First-principles data

r2SCAN gives MoGa4 (Im-3m) an energy of formation of -0.17 eV/atom.

r2SCAN gives ordered RbMg0.5Hg0.5F3 (Fm-3m) an energy of formation of -2.86 eV/atom.

r2SCAN gives MoMn3B4 (Pm) an energy of formation of -0.46 eV/atom.

r²SCAN+rVV10 predicts that VBrF (R-3m) has an energy of formation of -2.01 eV/atom.

r²SCAN+U+rVV10 predicts that Rb2WCl6 (I4/mmm) has an energy of formation of -1.69 eV/atom. Experiment gives Rb2WCl6 (Fm-3m) a formation enthalpy of -1430 kJ/mol, or -1.647 eV/atom (298 K, combustion calorimetry).

r2SCAN gives ZnCo2S4 (C2/m) an energy of formation of -0.49 eV/atom.

r²SCAN+D3 predicts that Rb3(BF4)(BH4)2 (Imm2) has an energy of formation of -1.39 eV/atom.

PBE predicts that TmPdGa (Pnma) has an energy of formation of -0.90 eV/atom.

r2SCAN predicts that ordered Hg0.5Cd0.5S2C2N2 (I-4) has an energy of formation of 0.15 eV/atom.

r²SCAN+rVV10 gives TlTaSI4 (C2) an energy of formation of -0.68 eV/atom.

PBE predicts that EuMg2Sb2 (P-3m1) has an energy of formation of -0.75 eV/atom.

r²SCAN+U predicts that Na3Co2O5 (P-1) has an energy of formation of -1.44 eV/atom.